Calculated properties

am-InGaZnO4, O atom (bonded to 2 In and 1 Ga; 2.64 Å from the defect) at interstitial H (charge -1; as H on metal; nearest metals Ga at 1.8 Å, In at 1.9 Å, Ga at 2.7 Å, Zn at 3.0 Å and In at 3.1 Å)
functional: HSE06 on r2SCAN geometries
remark: such values missed their lab check; a learned potential made the glass; usually not the lowest form at this charge
quadrupole coupling C_Q of ¹⁷O: 4.46 MHz